Crystal & Symmetry & Case & Functional & Remark & Result \\
\hline
V4Co5Sb5 & I-4 & neutral Co vacancy (7-fold site), 28-atom cell, from the pure elements & SevenNet-0 (machine-learned potential) & - & defect formation energy 0.47 eV \\
trigonal Ta4W2Mo3 & #164 & - & PBEsol & - & elastic stiffness coefficient c33 386.9 GPa; elastic stiffness coefficient c44 114.4 GPa; Poisson's ratio νH in the Hill approximation 0.323 \\
B2 nickel monoaluminide & - & Sn-on-Ni substitution (SnNi), 1/16 substitution & HSE06 & - & ΔE_sub 3.57 eV \\
tetragonal Ag3Cu2 & #99 & (1 1 0) slab, 8.1-Å-thick slab & LDA & doubtful: it includes the strain energy of another functional's geometry & surface energy per unit area 1.43 J/m^2 \\
tetragonal Ga2GeSe & #122 & - & M06-SX & - & electron effective mass m* 0.07 m0 \\
Ti6Ni7Al16 & Fm-3m & Cd substituting for Al (12-fold site), 1 in 16 & LDA & doubtful: it includes the strain energy of another functional's geometry & ΔE_sub 1.60 eV \\
Au7AgIn6Sn2 & Pmm2 & Bi substituting for Sn (next to 2 Ag and 5 Au), 1 in 4 & r2SCAN+SOC & - & DOS within ~0.4 eV of EF 0.317 states/eV per atom \\
tetragonal Rh2InSi & #123 & Cd-on-In substitution (CdIn), 1/8 substitution & PET-OMat-S (machine-learned potential) & - & ΔE_sub -0.18 eV \\
GaAl2B2P3N2 & Imm2 & - & LDA & doubtful: it includes the strain energy of another functional's geometry & energy relative to the composition-weighted average of GaAl2B2N5 and GaAl2B2P5 in their Imm2 forms 406.3 meV per atom \\
monoclinic ordered Hf0.5Ti1.5NbC3 & #12 & Si-on-C substitution (SiC) (site 2 of 2), 1/18 substitution & LDA & - & DOS within ~0.4 eV of EF 0.299 states/eV per atom \\
tetragonal MnPt3Al2 & #123 & Ga-on-Pt substitution (GaPt) (next to 8 Al and 4 Pt), 1/12 substitution & mBEEF & doubtful: it includes the strain energy of another functional's geometry & ΔE_sub 2.33 eV \\
monoclinic MgAl2GeO6 & #15 & - & HISS & - & electron effective mass m* 0.47 m0 \\